Computed values

When barium iridium trioxide (BaIrO3) (space group P63mc, no. 186) is calculated with r2SCAN, the K_0 is 68 GPa.

When Cd2SbBr (space group I-42d, no. 122) is calculated with r2SCAN+rVV10, the volume is 34.1 A^3/atom.

When Ag3Au6Ge (space group P21/m) is calculated with r2SCAN, the Ge 4p orbital occupancy per atom is 2.8 and the germanium 4p band centre (filled states only, Fermi level at zero) is -4.01 eV.

We ran r2SCAN on Co5Ga (space group C2/m) and found that its average QTAIM charge of Co is -0.04 e and its average QTAIM charge of Ga is 0.19 e.

When AlZnLa4 (space group C2/m, no. 12) is calculated with r2SCAN, the shear modulus G is 21.6 GPa, the Young's modulus of elasticity is 54.0 GPa, the Poisson's ratio ν is 0.25, the volumetric mass density is 5.82 g/cc, the bulk modulus of elasticity is 35.8 GPa and the universal anisotropy is 1.0.

We ran r2SCAN on MnBaAsF (space group P4/nmm, no. 129) and found that its conduction-band density-of-states effective mass is 5.5 m_e, its effective DOS N_c (T = 300 K) is 3.3e+20 cm^-3, its separation between the lowest conduction band and the next one of the same spin is 0.00 eV, its hole effective mass is 0.72 m_e, its hole DOS effective mass is 3.3 m_e and its effective density of states in the valence band at 300 K is 1.5e+20 cm^-3.

We ran r2SCAN on InRhLa (space group P-62m, no. 189) and found that its La 5d orbital occupancy per atom is 2.1, its lanthanum 5d band centre (filled states only, Fermi level at zero) is -2.25 eV, its La 4f orbital occupancy per atom is 0.2, its lanthanum 4f band centre (filled states only, Fermi level at zero) is -1.56 eV, its Rh 4d orbital occupancy per atom is 8.4 and its rhodium 4d band centre (filled states only, Fermi level at zero) is -2.10 eV.

We ran r2SCAN on Ag2NiCr2S6 (space group C2/m) and found that its CBM effective mass is 1.50 m_e.